Computed values

Q: What does RPBE//r²SCAN+rVV10 give for the reaction Zr* + 4 F* + SiCl4(g) → Zr vacancy + ZrF3Cl(g) + SiFCl3(g) at a top Zr atom (originally bonded to 6 F) on β-ZrF4(100) (1.54 nm² cell) (remark: r2SCAN+rVV10 missed its lab check on which materials etch)?
A: The net reaction energy per atom removed is 0.42 eV.

Q: What does RPBE//r²SCAN+rVV10 give for the reaction La* + 3 F* + 2 CO(g) → La vacancy + LaF3(CO)2(g) at a top La atom (originally bonded to 9 F) on LaF3(0001) (1.33 nm² cell) (remark: not checked against measurements)?
A: The net reaction energy per atom removed is 2.67 eV.